Calculated properties

- a-InGaZnO₄ obtained at a quenching rate of 270 K ps⁻¹, O atom (bonded to 2 In, 1 Ga and 1 Zn; 3.42 Å from the defect) at an O vacancy (charge +2; the missing O was bonded to 3 In; nearest metals In at 2.3 Å, In at 2.5 Å, In at 2.7 Å, In at 3.2 Å and Ga at 3.5 Å): HSE06 on r²SCAN geometries (remark: such values missed their lab check; a learned potential made the glass) nuclear quadrupole coupling constant C_Q of ¹⁷O -2.31 MHz